GGA-PBEsol run on wurtzite InN (P63mc), Hf on In's site, charge +1 (remark: the host's gap nearly or wholly closes in this functional) finished: stretching force constant between Hf and N (the 4 nearest N) = 11.8 eV/Å²